First-principles data

When Pt2NiAgAl4 in Amm2 is calculated with r2SCAN, the density of states within about 0.4 eV of the Fermi level is 0.272 states/eV per atom.
We ran Stillinger-Weber (force field) on a (11-20)-oriented Cd2Zn2SeTe3 surface in R3m (11.1 Å film) and found that its surface energy is 0.68 J/m2.